Simulation summary

With r2SCAN+rVV10, we obtain for a C atom (in C4H12NOSi; bonded to 3 H and O) of the adsorbed product of the step O-SiMe2(NMe2)* + N2O → O-SiMe(NMe2)(OMe)* + N2 (earlier: SiMe2(NMe2)2 binds at O-H and loses NMe2 as HNMe2) on α-cristobalite SiO2(101) with 4.9 single silanols per nm² (coverage 0.61 per nm²) (remark: the product may have lower forms) an interatomic distance between bonded C and H atoms of 1.09 angstrom, an interatomic distance between bonded C and O atoms of 1.44 angstrom and a height z (z = 0 at the top heavy atom of the adsorbate-free surface) of 1.3 angstrom.